Sr3MgZn3 [Cmcm], (021) surface; r2SCAN meta-GGA; work function: 2.45 eV
Pt7HoSi2 [I4/mmm, No. 139]; r2SCAN meta-GGA; B0: 212 GPa
Dy12Ge5S28 [P1]; HSE06, of the electrons alone, at long wavelengths; n_max − n_min: 0.037; refractive index: 2.567
InAsSe [Pnma, No. 62]; vdW-DF-cx; ΔEf: -0.28 eV atom⁻¹
α-CsSb [P212121, No. 19]; HSE06 hybrid DFT; ΔEf: -0.53 eV atom⁻¹
chalcopyrite MgGeAs2, compare: mixture; LDA against the same mixture relaxed again; LDA energy relative to the mixture of competing phases: 33 meV per atom
CuSm3GeS7 [P63, No. 173]; r2SCAN meta-GGA; mean atomic volume: 21.3 A^3/atom
Ru2ThSi2 (1 0 3) surface [I4/mmm, No. 139]; r2SCAN+rVV10; surface formation energy: 2.13 J/m²
PbHgLi2 [F-43m, No. 216]; r2SCAN+rVV10; net magnetic moment μ: 0.00 μB/atom
Pd5Te2 [C2/m, No. 12]; r2SCAN, from the optical spectrum; intraband plasma frequency: 4.14 eV
Ta2Ba4O9 (0001) surface [P-3c1, No. 165]; r2SCAN meta-GGA; surface formation energy: 0.25 J/m²
IrFe3 [Fm-3m, No. 225]; r2SCAN meta-GGA; maximum magnetic moment on an individual atom: 3.08 μB; saturation magnetic polarisation Js: 2.20 T; magnitude of the spin polarization at the Fermi level: 15 %; energy gain of the FM state over the most stable alternative spin configuration: 177 meV per magnetic atom
antiperovskite InSc3N (1 0 0) surface; r2SCAN meta-GGA; surface formation energy: 1.46 J/m²
Bi2Ga2Sc5 [Cmce, No. 64]; DFT (PBEsol); mass density: 6.48 g/cc; decomposition energy (negative if stable): -40 meV per atom; D(EF): 0.75 per eV per atom
Ba3Lu2O6 [I4/mmm]; r2SCAN with the gap of HSE06, with independent particles; maximum principal long-wavelength index of refraction: 2.00; single-oscillator energy E0: 8.8 eV
CsCl-type AgSc (1 0 0) surface; r2SCAN meta-GGA; surface formation energy: 1.44 J/m²